## Ba1 Cu2 Rh1, slab model of the (112̄0) surface, roughly 8 angstroms thick, using the ordered phase's crystallographic axes, outermost copper atoms replaced by nickel
LDA results
density of states within about 0.2 eV of the Fermi level: 1.227 states/eV per atom
spin polarisation near the Fermi level: -11.48 %
largest spin moment on one atom: 0.110 μB

## tetragonal Au2 Bi1 Pd2 in P4/mbm, tetragonal, (100)-oriented surface, film thickness 3.6 Å
r2SCAN results
remark: doubtful
density of states within about 0.2 eV of the Fermi level: 0.482 states/eV per atom

## SrIrZn2 in R-3m, (11-20) surface, 10.7 Å film
r2SCAN+rVV10 results
density of states within about 0.2 eV of the Fermi level: 0.530 states/eV per atom

## PtSnTe in Pca21, (100) surface, 13.0 Å film
LDA results
density of states within about 0.2 eV of the Fermi level: 0.408 states/eV per atom

## tetragonal Ag2 Sn1 Zn2 in P4/mbm, tetragonal
vdW-DF3-opt1 results
density of states within about 0.2 eV of the Fermi level: 0.317 states/eV per atom

## tetragonal Fe1 In1 Zr2 in P4/mmm, tetragonal, (110)-oriented surface, film thickness 11.1 Å
HSE06 results
density of states within about 0.2 eV of the Fermi level: 0.489 states/eV per atom
spin polarisation near the Fermi level: 20.58 %
largest spin moment on one atom: 2.350 μB

## tetragonal Ir1 La1 P2 Ru1 in P4/nmm, tetragonal, (100)-oriented surface, film thickness 6.3 Å
PBEsol results
density of states within about 0.2 eV of the Fermi level: 0.846 states/eV per atom

## tetragonal Fe2 Ir1 Zr3 in P4/mmm, tetragonal
PBEsol results
density of states within about 0.2 eV of the Fermi level: 0.626 states/eV per atom
spin polarisation near the Fermi level: 47.79 %
shear modulus (Hill average): 50.05 GPa
Young's modulus (Hill average): 137.0 GPa
elastic constant C11: 236.5 GPa
elastic constant C12: 142.8 GPa

## tetragonal Ru3 W1 in I4/mmm, tetragonal, (100)-oriented surface, film thickness 9.5 Å
optB88-vdW results
density of states within about 0.2 eV of the Fermi level: 1.067 states/eV per atom

## tetragonal Mo2 O6 W1 in P4₂/mnm, tetragonal, (100)-oriented surface, film thickness 9.8 Å
HSE03 results
density of states within about 0.2 eV of the Fermi level: 0.252 states/eV per atom

## VRh2 in Pnma, (100) surface, 10.3 Å film
v2-sregTM results
density of states within about 0.2 eV of the Fermi level: 1.006 states/eV per atom

## Pt4Ni5, (100) film, about 8 Å thick ({110} on the underlying cubic axes)
HSE06 results
remark: doubtful: the cells may be in different spin or electronic states, so their differences needn't come from the stated change
density of states within about 0.2 eV of the Fermi level: 0.213 states/eV per atom
spin polarisation near the Fermi level: 2.56 %
largest spin moment on one atom: 1.359 μB

## tetragonal As1 Cr2 in P4/nmm, tetragonal
LDA results
remark: doubtful
density of states within about 0.2 eV of the Fermi level: 0.821 states/eV per atom
spin polarisation near the Fermi level: -35.29 %
largest spin moment on one atom: 1.157 μB
observed: ordered moment = 1.2 μB (for Cr, 77 K, Cr II site)

## monoclinic Nb4 Pt1 in C2/m, monoclinic, (001)-oriented surface, film thickness 8.2 Å
TASK results
density of states within about 0.2 eV of the Fermi level: 0.934 states/eV per atom

## tetragonal Cr5 V4 in I4/mmm, tetragonal, (110)-oriented surface, film thickness 12.2 Å
HISS results
density of states within about 0.2 eV of the Fermi level: 0.589 states/eV per atom

## MoAl4 in I4/m, (100) surface, 16.4 Å film
PBEsol results
density of states within about 0.2 eV of the Fermi level: 0.557 states/eV per atom

## monoclinic Au2 Pd1 Zn6 in C2/m, monoclinic, (100)-oriented surface, film thickness 12.5 Å
LDA results
density of states within about 0.2 eV of the Fermi level: 0.327 states/eV per atom

## orthorhombic Co6 Ni1 Ti5 in Immm, orthorhombic, (001)-oriented surface, film thickness 17.8 Å
PBEsol results
density of states within about 0.2 eV of the Fermi level: 0.826 states/eV per atom

## Ge1 Sb1 Y2, slab model of the (001) surface, roughly 8 angstroms thick, using the ordered phase's crystallographic axes, outermost yttrium atoms replaced by lutetium
PBEsol results
density of states within about 0.2 eV of the Fermi level: 0.530 states/eV per atom

## Ga5 Mn2, slab model of the (100) surface, ca. 9 Å thick, outermost gallium exchanged for indium
r2SCAN results
density of states within about 0.2 eV of the Fermi level: 0.403 states/eV per atom
spin polarisation near the Fermi level: -10.44 %
largest spin moment on one atom: 3.452 μB

## CaVGe3 in P63/mmc, (10-10) surface, 10.6 Å film
PBEsol results
density of states within about 0.2 eV of the Fermi level: 0.367 states/eV per atom

## monoclinic C3 Hf2 V2 in C2/m, monoclinic, (001)-oriented surface, film thickness 10.0 Å
HISS results
density of states within about 0.2 eV of the Fermi level: 0.184 states/eV per atom
spin polarisation near the Fermi level: 41.56 %
largest spin moment on one atom: 1.336 μB

## C5 Ti3 V2, slab model of the (010) surface, ca. 8 Å thick, outermost titanium exchanged for tantalum
HSE06 results
density of states within about 0.2 eV of the Fermi level: 0.307 states/eV per atom

## orthorhombic In1 Pt5 in Cmmm, orthorhombic, (010)-oriented surface, film thickness 6.0 Å
HSE06 results
remark: doubtful
density of states within about 0.2 eV of the Fermi level: 0.522 states/eV per atom